First-principles data

- TaN (P-6m2), dissolved Mn, rich limits set by the pure elements or spontaneous vacancies, ignoring other compounds: PBEsol on r2SCAN geometries (remark: not checked against measurements) Q_int (equilibrium, Ta-rich, from the most stable site) 8.96 eV, Q_int (equilibrium, N-rich, from the most stable site) 11.63 eV
- tantalum nitride (Ta₄N₅) (I4/m), Sb dissolved, chemical potentials bounded by the elemental phases or spontaneous vacancy formation, competing compounds not considered: optB86b-vdW on r2SCAN geometries (remark: not checked against measurements; a lower, disordered structure isn't counted; a lower resting form isn't counted; this route is in doubt) Q_int (equilibrium, Ta-rich, from the most stable site) 5.63 eV, Q_int (equilibrium, N-rich, from the most stable site) 6.79 eV
- nickel silicide (Ni₂Si) (Pnma), Be dissolved, chemical potentials bounded by the elemental phases or spontaneous vacancy formation, competing compounds not considered: RPBE on r2SCAN geometries (remark: not checked against measurements) Q_int (equilibrium, Ni-rich, from the most stable site) 3.70 eV, Q_int (equilibrium, Si-rich, from the most stable site) 2.44 eV
- niobium nitride (Nb₄N₃) (I4/mmm), Ge dissolved, chemical potentials bounded by the elemental phases or spontaneous vacancy formation, competing compounds not considered: r²SCAN (remark: not checked against measurements; this route is in doubt) Q_int (equilibrium, Nb-rich, from the most stable site) 4.79 eV, Q_int (equilibrium, N-rich, from the most stable site) 6.42 eV